Q: What does HSE06@PBE give for tetragonal Zr3HfO8 (P-4m2) (+2% (001) biaxial strain, out-of-plane dimension fixed)?
A: The calculated Eg (direct) is 5.936 eV.

Task: estimate the GW (G₀W₀@PBE) result for NaPO3 (R3m).
Answer: calculated Eg (direct) 6.254 eV

Q: What does LDA give for Al5P2As3 (I-4m2) (+1% uniaxial strain along [100])?
A: The calculated Eg (direct) is 1.418 eV.

Task: estimate the LDA result for orthorhombic Cd3SeTe2 (Imm2) ((010) plane strained biaxially by +1.5%).
Answer: calculated Eg (direct) 0.202 eV